{"compound": "hexagonal RbNiBr3", "space_group": "P63/mmc", "method": "WC", "remark": "not the ground state", "calculated widest DOS gap near the Fermi level EF [eV]": 0.758, "calculated energy separation between the highest filled and lowest empty states [eV]": 0.758}